Simulation summary

| crystal | symmetry | case | method | remark | result |
|---|---|---|---|---|---|
| AlB2P3 | R32 | - | DFT-PBEsol | - | DOS within ~0.4 eV of EF 0.311 states/eV per atom |
| Si7Ge3Sn4 | Imm2 | +1.5% uniaxial strain along [010] | DFT-PBEsol | - | DOS within ~0.4 eV of EF 0.109 states/eV per atom; energy difference ΔE with respect to the unstrained lattice 1.547 meV per atom; uniaxial stress (+ tensile, − compressive) 1.343 GPa |
| Ir-Cu-Al compound IrCu3Al8 | C222 | biaxial ε∥ = +1%, (001) plane | DFT-r2SCAN | - | DOS within ~0.4 eV of EF 0.363 states/eV per atom; average in-plane stress (tensile positive) 1.982 GPa |
| CrFePt2 | P4/mmm | - | DFT-PBEsol | - | DOS within ~0.4 eV of EF 1.013 states/eV per atom; largest atomic spin magnetic moment 2.773 μ_B |
| ordered ReS0.25Te1.75 | P3m1 | - | LDA (VWN) | - | DOS within ~0.4 eV of EF 0.865 states/eV per atom; largest atomic spin magnetic moment 0.000 μ_B |
| Y-Sc-Pt-Ga compound YScPt2Ga10 | Pmmm | - | DFT-r2SCAN | - | DOS within ~0.4 eV of EF 0.314 states/eV per atom |
| niobium dioxide | C2/m | biaxial ε∥ = +2.25%, (001) plane | LAK | doubtful: the average over energy may be far from the value at the Fermi level itself, and can even change the other way | DOS within ~0.4 eV of EF 0.286 states/eV per atom |
| HfNbSi2C4 | P3m1 | under uniaxial strain of +1.5% in the [0001] direction, other dimensions fixed | DFT (LDA) | - | DOS within ~0.4 eV of EF 0.269 states/eV per atom |
| ruthenium oxide (Ru3O8) | Cmmm | - | PW91 | - | DOS within ~0.4 eV of EF 0.547 states/eV per atom |
| iron monoantimonide | P63/mmc | non-spin-polarized | WC | - | DOS within ~0.4 eV of EF 1.282 states/eV per atom |
| MgCdMnO3 | P3m1 | - | DFT-PBEsol | - | DOS within ~0.4 eV of EF 0.102 states/eV per atom; near-EF spin polarization 56.38 %; largest atomic spin magnetic moment 4.311 μ_B |
| AlBP2 | P-6m2 | - | PBE+D3(BJ) | doubtful: the cell's symmetry or starting geometry may have kept it from a lower structure | DOS within ~0.4 eV of EF 0.312 states/eV per atom |
| K-Ni-Hg compound KNi2Hg9 | P6/mmm | - | DFT (LDA) | - | DOS within ~0.4 eV of EF 0.465 states/eV per atom |
| Mo3NbS5Se3 | P3m1 | - | rev-vdW-DF2 | - | DOS within ~0.4 eV of EF 0.259 states/eV per atom |
| V2TaTiC4 | P2/c | +1.5% biaxial strain in the (100) plane | DFT-r2SCAN | - | DOS within ~0.4 eV of EF 0.427 states/eV per atom; energy difference ΔE with respect to the unstrained lattice 8.627 meV per atom; average in-plane stress (tensile positive) 9.242 GPa |
| hafnium titanium niobium silicide (HfTi2NbSi8) | Amm2 | - | DFT (LDA) | - | DOS within ~0.4 eV of EF 0.342 states/eV per atom |
| Nb3WO8 | P2/m | -3% uniaxial strain along [010] | DFT-PBE | - | DOS within ~0.4 eV of EF 0.399 states/eV per atom; uniaxial stress (+ tensile, − compressive) -9.701 GPa |
| CP2 | Pa-3 | - | revTPSS | - | DOS within ~0.4 eV of EF 0.415 states/eV per atom |
| MoSnS3Se | P3m1 | lattice parameters set to MoReS3Se values | PBE+D3(BJ) | - | DOS within ~0.4 eV of EF 0.275 states/eV per atom |
| tungsten vanadium oxide (WVO4) | Pc | - | WC | doubtful: the average over energy may be far from the value at the Fermi level itself, and can even change the other way | DOS within ~0.4 eV of EF 0.426 states/eV per atom |
| W2TaReS8 | P-6m2 | +2% uniaxial strain along [11-20] | optB88-vdW | - | DOS within ~0.4 eV of EF 0.366 states/eV per atom; largest atomic spin magnetic moment 0.001 μ_B |
| niobium titanium oxide (NbTi3O8) | P2/m | biaxial ε∥ = +2%, (010) plane | DFT-PBEsol | doubtful | DOS within ~0.4 eV of EF 0.299 states/eV per atom |
| Rh2Sn | Pnma | +2% uniaxial strain along [010], other dimensions held | DFT-r2SCAN | - | DOS within ~0.4 eV of EF 0.733 states/eV per atom; energy difference ΔE with respect to the unstrained lattice 4.424 meV per atom; uniaxial stress (+ tensile, − compressive) 4.745 GPa |
| ZrPtS2Se2 | P-3m1 | strained +2.25% in shear between [1-100] and [11-20] | r²SCAN+D3(BJ) | - | DOS within ~0.4 eV of EF 0.108 states/eV per atom |